Computed values

We ran r2SCAN+rVV10 on the reaction Si-H* + AlMe2Cl → Si-AlMeCl* + CH4 (ligand exchange on a hydrogen-ended surface) on H-terminated Si(100)-(2×1) with one H per dimer atom (calculated in a cell of 1.18 square nanometers) (remark: its k-points omit Γ, so the gap may be too wide) and found that its highest occupied level of the slab (before the step, relative to vacuum) is -5.25 eV, its lowest unoccupied level of the slab (before the step, relative to vacuum) is -3.56 eV and its highest occupied level of the slab (after the step, with any gaseous product gone, relative to vacuum) is -5.19 eV.